Calculated properties

Q: What does r2SCAN + spin-orbit coupling give for Sr$_{3}$Zn$_{2}$P$_{4}$ in C2/m (remark: The undoped crystal's own electrons and holes change the coefficient by 10 μV/K or more up to 10²⁰ per cm³ at 300 K, up to 10²⁰ at 600 K and up to 10²⁰ at 900 K, and the second set's often at heavier doping and lower temperature too. Those values, of which some even have their sign reversed, hang on the overlap, and on giving electrons and holes the same relaxation time. r2SCAN can close a real gap. HSE06 gives these bands a gap of 0.26 eV)?
A: The intrinsic thermopower at 300 K with a scattering rate proportional to the density of states is 17 μV K⁻¹, the intrinsic thermopower at 600 K with a scattering rate proportional to the density of states is 3 μV K⁻¹ and the intrinsic thermopower at 900 K with a scattering rate proportional to the density of states is -6 μV K⁻¹.

Q: What does r2SCAN give for Mn$_{2}$ZrS$_{4}$ in P4$_{1}$22?
A: The average on-site force constant of Mn is 86 N/m, the average on-site force constant of Zr is 151 N/m and the average on-site force constant of S is 117 N/m.

Task: estimate the r2SCAN result for AuGaO$_{2}$ in R$\bar{3}$m (T/K = 300).
Answer: phonon thermal conductivity 23 W/mK, lattice thermal conductivity without isotope scattering 23 W/mK, κ$_{ph}$ with boundary scattering for 100 nm grains 13 W/mK, lattice thermal diffusivity α$_{L}$ 8.4 mm²/s, constant-volume heat capacity 2.74 MJ/(m³ K) and mode-heat-capacity-weighted average anharmonic linewidth as a percentage of frequency 1.4

Q: What does r2SCAN + spin-orbit coupling give for Y2RhSbO7 in Imma?
A: The ratio of electrical conductivity to relaxation time at 900 K without doping is 0.0013 ×10¹⁸ per Ω m s.

Task: estimate the r2SCAN+U and HSE06 result for NiAu$_{2}$F$_{8}$ in P2$_{1}$/c.
Answer: ε(0) 4.1

Q: What does r2SCAN give for SrMg$_{2}$WN$_{4}$ in Pmn2$_{1}$ (T/K = 300)?
A: The phonon thermal conductivity is 9.4 W/mK, the lattice thermal conductivity without isotope scattering is 9.5 W/mK, the κ$_{ph}$ with boundary scattering for 100 nm grains is 4.8 W/mK, the lattice thermal diffusivity α$_{L}$ is 4.5 mm²/s, the constant-volume heat capacity is 2.10 MJ/(m³ K) and the mode-heat-capacity-weighted average anharmonic linewidth as a percentage of frequency is 1.3.

Task: estimate the HSE06 + spin-orbit coupling result for Ca2AgSi3 in Fmmm.
Answer: intrinsic thermopower at 300 K with a scattering rate proportional to the density of states -2 μV K⁻¹, intrinsic thermopower at 600 K with a scattering rate proportional to the density of states -6 μV K⁻¹ and intrinsic thermopower at 900 K with a scattering rate proportional to the density of states -8 μV K⁻¹

Task: estimate the r2SCAN result for LiCdBO$_{3}$ in P$\bar{6}$.
Answer: NN B–O separation 1.38 Å, NN Li–O separation 1.92 Å and NN Cd–O separation 2.22 Å

Q: What does r2SCAN give for α-SrGeO$_{3}$?
A: The highest infrared-active longitudinal optical mode frequency is 893 cm^-1.

Q: What does r2SCAN+rVV10 give for GeS in P4/nmm?
A: The ΔE$_{f}$ is -0.19 eV/atom.
Experimentally, GeS (Pnma) has a formation enthalpy of -69 kJ/mol (298 K).

Q: What does r2SCAN+rVV10 and HSE06 give for Mg$_{4}$MnTe$_{4}$Se in I$\bar{4}$?
A: The band center of the strongest IR absorption is 239 cm^-1, the intensity of the strongest IR band is 740 km/mol, the sum of infrared (IR) band intensities is 2454 km/mol and the highest infrared-active longitudinal optical mode frequency is 299 cm^-1.

Task: estimate the r2SCAN result for NaSbP$_{2}$S$_{6}$ in P2$_{1}$.
Answer: stiffness matrix element C$_{11}$ 31.3 GPa, stiffness matrix element C$_{12}$ 12.4 GPa, stiffness matrix element C$_{13}$ 10.6 GPa, stiffness matrix element C$_{22}$ 22.4 GPa, stiffness matrix element C$_{23}$ 12.6 GPa and stiffness matrix element C$_{33}$ 25.9 GPa